According to r2SCAN+D3(BJ), STO in P6₃/mmc, #194 (under biaxial strain of +3.6% in the (0001) plane, other dimensions fixed) has an effective mass of electrons of 0.73 m₀. Measurements on SrTiO3 (Pm-3m) find an electron mass of 1.3 m_e (density-of-states, degenerate n-type, Schottky barrier tunnelling). At the GLLB-SC level, a sheet of Sc2Se2Te (-1.5% biaxial strain in its plane) shows an effective mass of electrons of 0.51 m₀.